{"formula": "AbA-BcB-AbA-BcB-AbA-BcB-stacked 6-layer MoSe2", "case": "sites lettered from the bottom, anions in capitals", "xc": "rev-vdW-DF2", "remark": "not checked against measurements", "Ev vs. top-surface vacuum level [eV]": -5.240, "E_CBM w.r.t. the vacuum above the top surface [eV]": -4.351}
{"formula": "5-layer stack of WSe2 in AbA CaC BcB CaC AbA stacking", "case": "sites lettered from the bottom, anions in capitals", "xc": "LDA", "remark": "not checked against measurements", "Ev vs. top-surface vacuum level [eV]": -5.143, "E_CBM w.r.t. the vacuum above the top surface [eV]": -4.166}
{"formula": "2L α-In2Se3 (AbBcA/BaCcB, tetrahedral sides outward)", "case": "at -2% biaxial strain, sites lettered from the bottom, anions in capitals", "xc": "r2SCAN+rVV10", "remark": "not checked against measurements; a layer's own planes slip at some shifts, so it may keep its form only by symmetry", "valence band maximum at 0.26 of the way from Γ to M relative to the upper vacuum level [eV]": -5.128, "proportion of the valence-band-edge state localised in layer 1 from the bottom [%]": 56, "proportion of the valence-band-edge state localised in layer 2 from the bottom [%]": 44, "conduction band minimum at Γ relative to the top vacuum level [eV]": -4.065, "fraction of the CBM probability density in layer 1 from the bottom [%]": 49, "fraction of the CBM probability density in layer 2 from the bottom [%]": 51}
{"formula": "a bilayer of WSSe (S-W-Se from the bottom) in AbA BaB stacking", "case": "sites lettered from the bottom, anions in capitals", "xc": "r2SCAN+rVV10", "remark": "not checked against measurements", "VBM at Γ relative to the vacuum level above [eV]": -4.537, "proportion of the valence-band-edge state localised in layer 1 from the bottom [%]": 83, "proportion of the valence-band-edge state localised in layer 2 from the bottom [%]": 17, "vacuum-aligned CBM at K (top-side vacuum reference) [eV]": -3.466, "fraction of the CBM probability density in layer 1 from the bottom [%]": 0.00, "fraction of the CBM probability density in layer 2 from the bottom [%]": 100}
{"formula": "antiparallel HfSe2/ZrSe2 heterobilayer with AbC AcB stacking (HfSe2 on top)", "case": "sites lettered from the bottom, anions in capitals, strained to a common lattice", "xc": "optB86b-vdW", "remark": "not checked against measurements", "Ev vs. top-surface vacuum level [eV]": -5.542, "E_CBM w.r.t. the vacuum above the top surface [eV]": -5.205}
{"formula": "5-layer stack of BN in Ab Ca Bc Cb Ba stacking", "case": "sites lettered from the bottom, anions in capitals", "xc": "optB86b-vdW", "remark": "not checked against measurements", "Ev vs. top-surface vacuum level [eV]": -5.886, "E_CBM w.r.t. the vacuum above the top surface [eV]": -1.686}
{"formula": "4-layer-thick WS2 film with an AbA–CaC–AcA–CaC stacking pattern", "case": "sites lettered from the bottom, anions in capitals", "xc": "rev-vdW-DF2", "remark": "not checked against measurements", "Ev vs. top-surface vacuum level [eV]": -5.384, "E_CBM w.r.t. the vacuum above the top surface [eV]": -4.278}
{"formula": "AbA-CaC-AcA-stacked MoSe2/WSe2/WSe2 heterotrilayer (bottom layer first)", "case": "sites lettered from the bottom, anions in capitals, strained to a common lattice", "xc": "LDA", "remark": "not checked against measurements", "Ev vs. top-surface vacuum level [eV]": -5.113, "E_CBM w.r.t. the vacuum above the top surface [eV]": -4.084}
{"formula": "antiparallel bilayer of H-MoTe2 in AbA CbC stacking", "case": "sites lettered from the bottom, anions in capitals", "xc": "r2SCAN+rVV10", "remark": "not checked against measurements", "K-point valence band edge referenced to the upper vacuum level [eV]": -5.074, "proportion of the valence-band-edge state localised in layer 1 from the bottom [%]": 50, "proportion of the valence-band-edge state localised in layer 2 from the bottom [%]": 50, "vacuum-aligned CBM at K (top-side vacuum reference) [eV]": -3.903, "fraction of the CBM probability density in layer 1 from the bottom [%]": 50, "fraction of the CBM probability density in layer 2 from the bottom [%]": 50}
{"formula": "three-layer MoS2/WS2/MoS2 vdW heterostack with stacking order AbA-BcB-CaC (lowest layer first)", "case": "sites lettered from the bottom, anions in capitals, strained to a common lattice", "xc": "rev-vdW-DF2 with spin-orbit coupling", "remark": "not checked against measurements", "VBM at Γ relative to the vacuum level above [eV]": -5.557, "proportion of the valence-band-edge state localised in layer 1 from the bottom [%]": 14, "proportion of the valence-band-edge state localised in layer 2 from the bottom [%]": 63, "proportion of the valence-band-edge state localised in layer 3 from the bottom [%]": 22, "vacuum-aligned CBM at K (top-side vacuum reference) [eV]": -4.547, "fraction of the CBM probability density in layer 1 from the bottom [%]": 100}
{"formula": "single-layer GeSe with the SnS-type structure", "case": "at -2% strain along the armchair axis with the other axis held, relaxed from a polar start", "xc": "r2SCAN", "remark": "not checked against measurements", "Ev vs. top-surface vacuum level [eV]": -4.988, "E_CBM w.r.t. the vacuum above the top surface [eV]": -3.352}
{"formula": "an SnS-type monolayer of GeS", "case": "at +4% strain along the zigzag axis with the other axis held, relaxed from a polar start", "xc": "PBEsol", "remark": "not checked against measurements", "Ev vs. top-surface vacuum level [eV]": -4.966, "E_CBM w.r.t. the vacuum above the top surface [eV]": -3.486}